First-principles data

Task: estimate the PBEsol result for YAuBi2 [P4/nmm].
Answer: lowest optical phonon at the zone centre (negative if imaginary) 34.96 cm⁻¹

Task: estimate the PBEsol result for K2LaO6At [Fm-3m].
Answer: lowest optical phonon at the zone centre (negative if imaginary) -34.66 cm⁻¹ and birefringence (extraordinary less ordinary index) 0.000

Task: estimate the SevenNet-0 (machine-learned potential) result for Sc6SiTe5 [C2/m].
Answer: lowest optical phonon at the zone centre (negative if imaginary) 12.01 cm⁻¹

Q: What does PBEsol give for La2CoPtGe4 [Amm2]?
A: The lowest optical phonon at the zone centre (negative if imaginary) is 61.33 cm⁻¹.